Computed values

(011) Sc(NH3)Br3 surface [P-1, triclinic], top layer 2 H, then Br, from the bulk band edges / HSE / ionization energy 7.23 eV
(001) MgP4 surface [P21/c, monoclinic], top layer half a layer of P, then 2 P, from the bulk band edges / r²SCAN / ionization energy 5.51 eV
isoferroplatinum (FePt3), dilute Si impurity / r²SCAN (remark: it replaces Pt; with a chemical potential of -0.27 eV for the replaced atom) / solution enthalpy referenced to the pure solute element -1.24 eV
(11-1) W(PO4)F surface [C2/c, monoclinic], top layer O, then P, from the bulk band edges / r²SCAN+U / EA 7.18 eV
(211) HoCrB4 surface [Pbam, orthorhombic], top layer HoCrB4, then HoCrB4 / r²SCAN (remark: 4f moments left out) / μ_loc (topmost Cr atoms) 2.24 Bohr magnetons
(001) Be(H2PO2)2 surface [P41212, tetragonal], top layer H, then P, from the bulk band edges / r²SCAN+rVV10 / EA 0.12 eV
NbHTeS [R3m, rhombohedral] / r²SCAN+rVV10 / exfoliation energy 26.8 meV Å⁻² / E_exfol/atom 69 meV/atom / electrostatic potential step across the monolayer 1.31 eV / monolayer thickness t (top to bottom atomic plane) 3.56 Å
(01-11) Ba5Cr5O14 surface [P-3m1, trigonal], top layer Ba, then Ba and O and, on the other side, top layer Ba, then O / r²SCAN / mean E_surf 0.89 J/m² / isotropic part of the mean tensile surface stress 0.3 N/m
Y3Ag2Al3 [Cmcm], (100) surface, ending in Y3Ag2Al3 over Y3Ag2Al3 / r²SCAN / specific surface energy 1.41 J/m²
Ag2MgGeO4 [I-4, tetragonal], V_Ge / HSE (remark: further charges may be stable) / double donor level (+2/+1) above Ev 0.27 eV / double donor level (+2/+1) below Ec 1.71 eV / transition level (+1/-1) above Ev 1.22 eV / transition level (+1/-1) below Ec 0.76 eV / double acceptor level (-1/-2) above Ev 1.82 eV / double acceptor level (-1/-2) below Ec 0.16 eV
BiSbS3 [C2/m, monoclinic] / HSE / theoretical 1L band gap 2.22 eV
MgZn2(AsO4)2 [P21/c], Li on Mg's site / r²SCAN with HSE06 band edges (remark: further charges may be stable) / unpaired-spin count for q = 0 1 / unpaired-spin count for q = -1 0.00
SrBi2Nb2O9 [Cmc21, orthorhombic], H_i / r²SCAN with HSE06 band edges / unpaired-spin count for q = +1 0.00 / unpaired-spin count for q = 0 1
Al2SiO [I-42d], (110) surface, ending in SiO over Al and, on the other side, ending in Al over Al / r²SCAN / mean E_surf 0.72 J/m² / isotropic part of the mean tensile surface stress -0.1 N/m
(01-12) ZnCrF6 surface [R-3, rhombohedral], top layer F, then 2 F, from the bulk band edges / r²SCAN+U / EA 8.01 eV
(01-13) brucite-type Ni(OH)2 surface, top layer 0.5 H (out of NiH2), then half a layer of O, Ni0.5H0.5 (out of NiH2), half a layer of O, half a layer of O, Ni0.5H1.5 (out of NiH2), half a layer of O, O, NiH1.5 (out of NiH2) and O / r²SCAN+U+rVV10 / theoretical surface band gap 3.07 eV
hexagonal La2O3 [P-3m1], vacancy of La next to a vacancy of O / PBE0 / pairing energy for V_La⁻³ + V_O⁺² ⇌ (V_La-V_O)⁻¹ (energy cost of separating the pair) 1.40 eV / pairing energy for V_La⁻³ + V_O⁺¹ ⇌ (V_La-V_O)⁻² (energy cost of separating the pair) 0.65 eV / pairing energy for V_La⁻³ + V_O⁰ ⇌ (V_La-V_O)⁻³ (energy cost of separating the pair) -0.17 eV
Th2S5 [Pbcn, orthorhombic], Br_S, site 4c at 0 0.75 0.25, in the growth that favours it most / r²SCAN with HSE06 band edges / defect formation energy of the +1 charge state for EF at the valence band edge -0.12 eV / defect formation energy of the -1 charge state for EF at the valence band edge 4.25 eV
(0001) trigonal GeSb2Te4 surface, top layer Te, then Sb, from the bulk band edges / HSE / EA 4.13 eV
Mg2RuH6 [Fm-3m], (110) surface, ending in half a plane of H over Mg2RuH2 / r²SCAN / theoretical surface band gap 2.99 eV
(100) Ti2Si surface [I4/mcm, tetragonal], top layer Ti, then Si / r²SCAN / direction-averaged surface stress (tensile positive) 0.1 N/m
antiperovskite La3AlN [Pm-3m], neutral N vacancy, N-rich / r²SCAN+rVV10 / formation energy without structural relaxation 4.36 eV
(010) arsenopyrite-type RuAsS surface, top layer AsS, then 2 Ru, from the bulk band edges / r²SCAN / ionization energy 5.43 eV
La4N2Se3 [C2/c, monoclinic], Mg_La, site 8f at 0.16 0.42 0.57 / DD-RSH-CAM / triple donor level (+3/+2) above Ev 0.98 eV / triple donor level (+3/+2) below Ec 1.62 eV